formula  space group  case  theory  remark  result
SrAg4Sb2  R-3m  constrained to the SrAg4Bi2 lattice  DFT (PBE)  -  N(E) within ~0.2 eV of EF 0.116 states/eV per atom
ZrSiGe  F222  on the lattice of TiSiGe  r2SCAN meta-GGA  -  N(E) within ~0.2 eV of EF 0.284 states/eV per atom
SnBiF  P3m1  -  DFT-LDA  -  N(E) within ~0.2 eV of EF 0.549 states/eV per atom
Pt3PdGe2Si2  Pm  -  DFT (PBE)  -  N(E) within ~0.2 eV of EF 0.266 states/eV per atom
Sr2RuNbO6  P4/mmm  -  vdW-DF-C09  doubtful  N(E) within ~0.2 eV of EF 0.285 states/eV per atom; spin polarization around the Fermi energy -2.75 %; maximum atom-resolved spin moment 0.523 Bohr magnetons
AuMnSi  F-43m  -  DFT (PBE)  -  N(E) within ~0.2 eV of EF 0.212 states/eV per atom; ⟨vF⟩ 9.444 10⁵ m/s; spin polarization around the Fermi energy 93.41 %; maximum atom-resolved spin moment 3.855 Bohr magnetons
Zr6AlSb  C2/m  +2% biaxial strain in (001), no Poisson relaxation  DFT (PBE)  -  N(E) within ~0.2 eV of EF 1.094 states/eV per atom
Na4PNF2  P3m1  -  DFT-LDA  -  N(E) within ~0.2 eV of EF 0.176 states/eV per atom
Ru2Ir2Co  R3m  uniaxially strained by +3% along [0001]  DFT (PBEsol)  -  N(E) within ~0.2 eV of EF 1.134 states/eV per atom; spin polarization around the Fermi energy -10.04 %; maximum atom-resolved spin moment 1.452 Bohr magnetons; strain energy per atom 20.16 meV/atom; longitudinal stress in uniaxial tension (+) or compression (−) 16.11 GPa
NiAg  R-3m  -  DFT (PBEsol)  doubtful  N(E) within ~0.2 eV of EF 1.074 states/eV per atom; spin polarization around the Fermi energy -53.30 %
YCoS3  Pm-3m  -  WC+SOC  -  N(E) within ~0.2 eV of EF 1.056 states/eV per atom
YNbSe2Te2  P-6m2  at 6 GPa  LDA (VWN)  -  N(E) within ~0.2 eV of EF 0.955 states/eV per atom
RuCoSi4  R-3m  at 2 GPa  DFT (PBE)  -  N(E) within ~0.2 eV of EF 0.353 states/eV per atom
NaSb2  C2/m  -  TPSS  -  N(E) within ~0.2 eV of EF 0.092 states/eV per atom
TiIn  P4/mmm  constrained to the TiAl lattice  DFT (PBE)  -  N(E) within ~0.2 eV of EF 0.708 states/eV per atom; ⟨vF⟩ 3.913 10⁵ m/s
Cd3Zn  Pm-3m  -  PW91  -  N(E) within ~0.2 eV of EF 0.357 states/eV per atom